First-principles data

At the hybrid DFT (HSE06) level, Ge substituting for As (site 1 of 2) in As3BiGa4 (Amm2) (8.33% Ge substitution) shows a calculated occupied-unoccupied gap of 0.000 eV.